Calculated properties

Compound  Symmetry  Case  Functional  Remark  Result
Sb6STe8  Cm  neutral Te vacancy (site 5 of 5), 30-atom cell, chemical potentials of the pure elements  PET-OMAD-S+D3(BJ) (machine-learned potential)  -  formation energy E_f 1.80 eV
β-SrHN  -  (001) face, 11.1 Å thick layer  PBEsol  -  ionisation energy 2.45 eV
AlB2-type ZrB2  P6/mmm  S substituting for B, 1 in 16  HSE06  doubtful: it includes the strain energy of another functional's geometry  substitutional energy 4.52 eV
SnAg2BeSe4  I-4  (100) face, 5.9 Å thick layer  N12-SX  -  calculated minimum direct band gap 0.860 eV
Nb4Ta3  I4/mmm  (110) face, 11.6 Å thick layer  BEEF-vdW  doubtful  near-Fermi-level density of states (DOS, window half-width ≈ 0.2 eV) 1.472 states/eV per atom
VCa6S7O  I4mm  -  r2SCAN  -  magnetic moment 0.07 μ_B/atom
LuCd  -  (110) film, about 13 Å thick, with In for the outermost Cd  PBEsol  -  vacuum work function 4.00 eV
AuMg3N  Pm-3m  Se atom occupying a N lattice site, 1 of 8 replaced  LDA  -  near-Fermi-level density of states (DOS, window half-width ≈ 0.4 eV) 0.318 states/eV per atom
Zn2Mg2S3Te  Cm  -  r2SCAN  -  electron band mass 0.22 mₑ
Sn2GaY6  P-62m  neutral antisite Ga on the Sn sublattice, 27 atoms/cell  HSE06  -  near-Fermi-level density of states (DOS, window half-width ≈ 0.4 eV) 0.970 states/eV per atom
AlGaIn2P4  Pm  neutral P interstitial, 32-atom cell, chemical potentials of the pure elements  LDA  doubtful: it includes the strain energy of another functional's geometry  formation energy E_f 2.71 eV
YPt2Zn  P4/mmm  neutral Zn vacancy, 32-atom cell  r2SCAN  -  near-Fermi-level density of states (DOS, window half-width ≈ 0.4 eV) 0.221 states/eV per atom
MoW4Ta2  Cm  (010) face, 9.0 Å thick layer  PBEsol  -  near-Fermi-level density of states (DOS, window half-width ≈ 0.2 eV) 0.744 states/eV per atom
PdIr2Y4  R-3m  (10-11) face, 8.2 Å thick layer  rMS-RPBEl  -  vacuum work function 2.56 eV
BiLa2SbO8  C2  -  HSE06  -  energy at which optical absorption first reaches 10 per micrometre 3.946 eV; reflectance at 589 nm 11.69 %; refractive index n (λ = 589 nm) 2.039; imaginary part of the refractive index at 589 nm 0.000; refractive index n (λ = 193 nm) 2.097; imaginary part of the refractive index at 193 nm 0.282
CrCoP2  P2_1/m  Fe atom occupying a Co lattice site, 25% Fe-doped  MS-PBEl  -  near-Fermi-level density of states (DOS, window half-width ≈ 0.4 eV) 0.675 states/eV per atom